First-principles data

Crystal & System & Theory & Remark & C_Q(⁶⁷Zn) [MHz] \\
\hline
amorphous InGaZnO4 of low density (4.75 g/cm³) & Zn atom (bonded to 4 O; 3.86 Å from the defect) at interstitial H (charge -1; as a hydroxyl; nearest metals Zn at 2.5 Å, In at 2.9 Å, Ga at 3.3 Å, Ga at 3.4 Å and Zn at 3.6 Å) & LAK on r2SCAN geometries & such values missed their lab check; a learned potential made the glass; it may ionize in a larger cell; metals trap two of the electrons, and in HSE06 such forms are almost never as stable as charge +1 & 10.5 \\